Computed values

Sr₃Sc₂O₅Te (P4/mmm, tetragonal) / r2SCAN / average electronic part of the relative permittivity 4.653 / static refractive index n(0) averaged over directions 2.157
ordered Ge₀.₅Si₂.₅C (Pmm2, orthorhombic) / r2SCAN / atomic volume 14.9 Å³ per atom
Sc2Co3Ga (R-3m) / CHGNet 0.3.0 (machine-learned potential) (remark: without LO-TO splitting) / highest optical phonon frequency at Γ 269 cm^-1
Ti₂NbIn (Fm3̄m, cubic) / r2SCAN / ρ(300 K) 25.9 μΩ cm
N₂H₈AtCl (F4̄3m, cubic), at a pressure of 1.5 GPa / HSE06 / calculated lowest direct bandgap 4.925 eV
ScHf₃Nb₂ (P6̄2m, hexagonal), fixed ScHf₃Zr₂ cell / rMS-RPBEl / DOS within ~0.2 eV of E_F 1.314 states/eV per atom
BeGeSb₂ (I4̄2d, tetragonal) / PBEsol / c44 45.14 GPa / Poisson's ratio (Voigt–Reuss–Hill average) 0.235 / isotropic aggregate V_P 4.448 km s⁻¹ / polycrystalline transverse sound velocity 2.619 km s⁻¹ / θ_D from elastic constants 295.8 K
Cd4HgS2Se3 (R3m) / HSE06 / atomic volume 27.6 Å³ per atom
CaCu₂Si₂N (I4/mmm, tetragonal) / HSE06 / atomic volume 14.9 Å³ per atom
LiZrPdIn (F4̄3m, cubic), fixed LiTiPdIn cell / TASK (remark: doubtful: the run may have ended in a false, metastable or unconverged electronic or spin state) / calculated bandgap energy 0.00 eV
MnSiO3 (R-3), +1.6% biaxial strain in the (0001) plane / HISS / total magnetic moment per atom 0.00 Bohr magnetons per atom
Zn₃V₂O₈ (zinc orthovanadate) (P1̄, triclinic), at a pressure of 15 GPa / LDA / atomic volume 9.7 Å³ per atom